[r²SCAN+rVV10] Th5Ag2Sb in I4/mcm, (102) surface: surface energy = 1.32 J/m²
[DFT-r2SCAN] Na11AgBiNb3O16 in Cm, (021) surface: surface energy = 0.50 J/m²
[r²SCAN+rVV10] BaAg2GeS4 in Ama2, (110) surface: surface energy = 0.66 J/m²
[DFT-r2SCAN] Zn2PtO4 in Cm, (10-1) surface (remark: may be polar): surface energy = 1.44 J/m²
[r²SCAN+rVV10] Al2O in P-3m1, (0001) surface: surface energy = 0.94 J/m²
[DFT-r2SCAN] α-AlF3, (10-14) surface: surface energy = 1.17 J/m²
[r²SCAN+rVV10] ZrGe8Si3Se24 in P1, (1-22) surface (remark: may be polar): surface energy = 0.57 J/m²
[DFT-r2SCAN] NiAg4Sn4 in P-6m2, (11-21) surface, no spin: surface energy = 0.72 J/m²
[DFT-r2SCAN] baddeleyite-type TaON, (11-1) surface: surface energy = 1.44 J/m²
[DFT-r2SCAN] V2Ga5 in P4/mbm, (201) surface: surface energy = 1.53 J/m²
[DFT-r2SCAN] La2IrTa3O12 in P-31m, (20-21) surface: surface energy = 0.99 J/m²
[DFT-r2SCAN] MoGaAl in Fdd2, (010) surface: surface energy = 1.61 J/m²
[r²SCAN+rVV10] Pt21As8 in Fm-3m, (210) surface (remark: perhaps lowered by a distortion): surface energy = 0.72 J/m²
[DFT-r2SCAN] Ta2C in Pbcn, (102) surface: surface energy = 3.17 J/m²
[DFT-r2SCAN] ThNi2Ir3 in P6/mmm, (11-22) surface, no spin: surface energy = 2.49 J/m²
[DFT-r2SCAN] PdPtCdBi in Cmcm, (151) surface: surface energy = 0.83 J/m²
[DFT-r2SCAN] Cd3ZnS4 in P-43m, (110) surface: surface energy = 0.48 J/m²
[DFT-r2SCAN] Zn8Al8BiAs7S8 in Cm, (001) surface (remark: may be polar): surface energy = 0.77 J/m²
[DFT-r2SCAN] Zn3TaN4 in Pmn2_1, (101) surface: surface energy = 0.85 J/m²
[DFT-r2SCAN] CaLu2Rh2GeSi2 in Cmc2_1, (001) surface: surface energy = 1.08 J/m²
[DFT-r2SCAN] KPt4Cu in P-6m2, (30-31) surface: surface energy = 1.32 J/m²
[DFT-r2SCAN] Ca9W2O9 in P4/nmm, (001) surface: surface energy = 3.25 J/m²
[DFT-r2SCAN] BiNbO5 in P-1, (100) surface: surface energy = 0.74 J/m²
[DFT-r2SCAN] Th3Pd3Sb4 in I-43d, (411) surface (remark: may be polar): surface energy = 1.34 J/m²
[DFT-r2SCAN] TiNiSi in P-62m, (11-20) surface: surface energy = 2.53 J/m²
[DFT-r2SCAN] CsZr2N3 in I4/mmm, (103) surface: surface energy = 0.85 J/m²
[r²SCAN+U+rVV10] VO[BO2(OH)2] in P-1, (001) surface: surface energy = 0.28 J/m²
[DFT-r2SCAN] Ho2ScHfRe6Ir2 in P3m1, (10-12) surface: surface energy = 2.58 J/m²
[DFT-r2SCAN] V2MnSi6 in C222, (130) surface: surface energy = 1.94 J/m²
[DFT-r2SCAN] SnSi2O5 in Pnna, (010) surface (remark: may be polar): surface energy = 2.40 J/m²
[DFT-r2SCAN] Cu7ZnTa7TcN16 in C2/m, (130) surface: surface energy = 1.15 J/m²
[DFT (LDA)] ZrNi4As2 in P4_2/mnm, (201) surface, no spin: surface energy = 1.93 J/m²